According to DFT-PBEsol, C substituting for N in TaNb2N3 in R32 (under -1% of biaxial strain in the (0001) plane, 1 in 12) (remark: doubtful) has an energy of substitution of 1.9 eV.